brannerite-type zinc metavanadate (space group C2/m) / r2SCAN / mass per unit volume: 4.38 g/cm3 / E$_{hull}$ (compound itself excluded from the hull): 0 meV per atom / energy of cohesion: 5.40 eV/atom [experiment: ZnV2O6 (C2): density = 4.38 g/cm³ (single crystal, X-ray density)]
Zn$_2$Cu$_4$Th (space group I4/mmm) / r2SCAN / mass per unit volume: 9.71 g/cm3 / E$_{hull}$ (compound itself excluded from the hull): 3 meV per atom / energy of cohesion: 3.72 eV/atom / DOS at the Fermi level: 0.39 per eV per atom
ordered Ta$_{0.5}$Nb$_{2.5}$C$_2$ (space group C2/m) / r2SCAN / mass per unit volume: 8.83 g/cm3 / E$_{hull}$ (compound itself excluded from the hull): 56 meV per atom / energy of cohesion: 7.67 eV/atom / DOS at the Fermi level: 0.28 per eV per atom
CdCu$_2$SiSe$_4$ (space group Pmn2$_1$) / r2SCAN+rVV10 / mass per unit volume: 5.48 g/cm3 / E$_{hull}$ (compound itself excluded from the hull): -1 meV per atom / energy of cohesion: 3.61 eV/atom
FeMn$_4$Ge$_3$ (space group P$\bar{6}$c2) / r2SCAN / mass per unit volume: 7.39 g/cm3 / E$_{hull}$ (compound itself excluded from the hull): 13 meV per atom / energy of cohesion: 3.82 eV/atom / DOS at the Fermi level: 0.34 per eV per atom
Ba$_4$Ge$_2$Te$_5$Se$_3$ (space group P1) / r2SCAN+rVV10 / mass per unit volume: 5.35 g/cm3 / E$_{hull}$ (compound itself excluded from the hull): 14 meV per atom / energy of cohesion: 4.08 eV/atom
TaTlBr$_3$Cl$_3$ (space group R3m) / r2SCAN+rVV10 / mass per unit volume: 4.75 g/cm3 / E$_{hull}$ (compound itself excluded from the hull): 31 meV per atom / energy of cohesion: 3.68 eV/atom
TiTeSe (space group P3m1) / r2SCAN+rVV10 / mass per unit volume: 5.68 g/cm3 / E$_{hull}$ (compound itself excluded from the hull): -8 meV per atom / energy of cohesion: 4.45 eV/atom / DOS at the Fermi level: 0.34 per eV per atom [experiment: TiTeSe (CdI2 type, P-3m1): density = 5.79 g/cm³ (X-ray diffraction)]
Zr$_{12}$CoCa$_7$O$_{32}$ (space group Cm) / r2SCAN / mass per unit volume: 4.40 g/cm3 / E$_{hull}$ (compound itself excluded from the hull): 93 meV per atom / energy of cohesion: 6.89 eV/atom
Fe2Ni5Al (space group I4/mmm) / r2SCAN / mass per unit volume: 8.11 g/cm3 / E$_{hull}$ (compound itself excluded from the hull): 23 meV per atom / energy of cohesion: 4.75 eV/atom / DOS at the Fermi level: 0.60 per eV per atom
stannite CZGSe / r2SCAN+rVV10 / mass per unit volume: 5.62 g/cm3 / E$_{hull}$ (compound itself excluded from the hull): 9 meV per atom / energy of cohesion: 3.52 eV/atom [experiment: density = 5.549 g/cm³ (stannite, 300 K, X-ray)]
Pd$_2$TmLi$_2$ (space group I4/mmm) / r2SCAN / mass per unit volume: 7.72 g/cm3 / E$_{hull}$ (compound itself excluded from the hull): 0 meV per atom / DOS at the Fermi level: 0.37 per eV per atom
ordered GaAs$_{0.75}$P$_{0.25}$ (space group P$\bar{4}$3m) / r2SCAN+rVV10 / mass per unit volume: 5.08 g/cm3 / E$_{hull}$ (compound itself excluded from the hull): 6 meV per atom / energy of cohesion: 3.56 eV/atom
AgSe2 (space group Pa-3) / r2SCAN+rVV10 / mass per unit volume: 6.51 g/cm3 / E$_{hull}$ (compound itself excluded from the hull): -25 meV per atom / energy of cohesion: 2.95 eV/atom / DOS at the Fermi level: 0.49 per eV per atom
CuPtNb$_6$ (space group Pm$\bar{3}$) / r2SCAN / mass per unit volume: 9.98 g/cm3 / E$_{hull}$ (compound itself excluded from the hull): 41 meV per atom / energy of cohesion: 6.21 eV/atom / DOS at the Fermi level: 1.19 per eV per atom
Cd$_2$Sr (space group Imma) / r2SCAN / mass per unit volume: 5.96 g/cm3 / E$_{hull}$ (compound itself excluded from the hull): -50 meV per atom / energy of cohesion: 1.69 eV/atom / DOS at the Fermi level: 0.59 per eV per atom